Computed values

compound & space group & method & volume [Å^3/atom] \\
\hline
cubic SiC2P4 & Pn-3m & DFT (PBEsol) & 52 \\